Calculated properties

* 4H-carborundum (P63mc), interstitial Rh atom, 4H polytype, charge +3, atom: Rh with 6 C at 2.16 to 2.20 Å and 6 Si at 2.18 to 2.67 Å, part of the defect: r2SCAN ΔSCF (remark: such values missed their lab check, which had only other elements) initial-state Rh 3d binding-energy shift with respect to the Rh interstitial with charge -1 4.40 eV